{"compound": "NCO⁻ formation from gaseous Si(NCO)4 by electron-induced ion-pair dissociation, leaving Si(NCO)3⁺", "method": "CCSD(T)//ωB97X-D3(BJ)", "remark": "not checked against measurements", "minimum energy thermochemically required for the reaction at 0 K [eV]": 9.04}